Calculated properties

At the optB88-vdW//rev-vdW-DF2 level, Ru(CH2CHCHCH2)(ads) on Ru(0001) (remark: the same calculation in rev-vdW-DF2 missed its lab check) shows a formation energy (against Ru(s), CH4(g) and H2(g)) of 3.83 eV.